Calculated properties

LiCd$_2$GaO$_4$ [I$\bar{4}$2m, #121] was studied in r2SCAN meta-GGA, where its ΔE$_f$ equals -1.65 eV atom⁻¹.

PdPtNi2GeSi [P4mm] was studied in DFT (PBEsol), where its ΔE$_f$ equals -0.60 eV atom⁻¹.

Ta$_2$W$_3$Ni [R$\bar{3}$m, #166] was studied in mBEEF (remark: doubtful: it includes the strain energy of another functional's geometry), where its ΔE$_f$ equals 0.07 eV atom⁻¹.

Within DFT (PBEsol), PbSc$_2$SnO$_6$ [R3, #146] is found to have a ΔE$_f$ of -2.49 eV atom⁻¹.

Al5B2P2Sb5 [R3m] was studied in DFT (PBEsol), where its ΔE$_f$ equals 0.14 eV atom⁻¹.

ordered Mg$_{0.5}$Zn$_{0.5}$KH$_3$ [Fm$\bar{3}$m, #225] was studied in r2SCAN meta-GGA, where its ΔE$_f$ equals -0.23 eV atom⁻¹.

Within WC, Ba$_2$Ca$_3$Bi$_2$O$_2$ [P$\bar{4}$m2, #115] is found to have a ΔE$_f$ of -1.84 eV atom⁻¹.

GaAl$_2$P$_3$ [C222, #21] was studied in HSE06 hybrid DFT (remark: doubtful: it includes the strain energy of another functional's geometry), where its ΔE$_f$ equals -0.65 eV atom⁻¹.

Cs$_2$CdSnCl$_6$ [Fm$\bar{3}$m, #225] was studied in MS2 (remark: doubtful: it includes the strain energy of another functional's geometry), where its ΔE$_f$ equals -1.58 eV atom⁻¹.

Within HSE06 hybrid DFT, V$_3$Zn [Cmmm, #65] is found to have a ΔE$_f$ of -0.05 eV atom⁻¹.

Within HSE06 hybrid DFT, ZrMo$_2$SiC$_4$ [P3m1, #156] is found to have a ΔE$_f$ of 0.12 eV atom⁻¹.

Within r2SCAN+SOC, ordered Cd$_{0.5}$Hg$_{0.5}$Te [P3m1, #156] (remark: doubtful: it includes the strain energy of another functional's geometry) is found to have a ΔE$_f$ of -0.39 eV atom⁻¹.

Within rVV10, sodium tin trichloride [Cmc2$_1$, #36] is found to have a ΔE$_f$ of -1.50 eV atom⁻¹.

Within DFT (PBEsol), BaSrPdPtH$_8$ [Cm, #8] is found to have a ΔE$_f$ of -0.51 eV atom⁻¹.

BaAg$_2$SiS$_2$Te$_2$ [C2, #5] was studied in DFT (PBEsol), where its ΔE$_f$ equals -0.69 eV atom⁻¹.

Within optB88-vdW, CaLi$_2$In [Fm$\bar{3}$m, #225] (remark: doubtful: it includes the strain energy of another functional's geometry) is found to have a ΔE$_f$ of -0.32 eV atom⁻¹.

Within PET-MAD-S 1.6 (machine-learned potential), CTiV [P-3m1] (2 + 2 superlattice) is found to have a ΔE$_f$ of -0.68 eV atom⁻¹.

Within MS0, ordered In$_{0.75}$Ga$_{0.25}$Te$_{0.5}$Se$_{0.25}$S$_{0.25}$ [Cm, #8] (remark: doubtful: it includes the strain energy of another functional's geometry) is found to have a ΔE$_f$ of -0.42 eV atom⁻¹.

NbRh$_3$Ge$_2$ [P4/mmm, #123] was studied in LAK (remark: doubtful: it includes the strain energy of another functional's geometry), where its ΔE$_f$ equals -0.33 eV atom⁻¹.

Within r2SCAN meta-GGA, MgGeSe$_3$ [R$\bar{3}$, #148] is found to have a ΔE$_f$ of -0.59 eV atom⁻¹.

Within DFT (PBEsol), MgIn2Se4 [I-4] is found to have a ΔE$_f$ of -0.71 eV atom⁻¹.

Within r2SCAN meta-GGA, Pb$_2$HgSTe$_2$ [P$\bar{3}$m1, #164] is found to have a ΔE$_f$ of -0.37 eV atom⁻¹.

Within r2SCAN-L, Ti3GaC [Cmcm] (remark: doubtful: it includes the strain energy of another functional's geometry) is found to have a ΔE$_f$ of -0.73 eV atom⁻¹.

Within optPBE-vdW, Bi2STeCl2 [P3m1] is found to have a ΔE$_f$ of -0.74 eV atom⁻¹.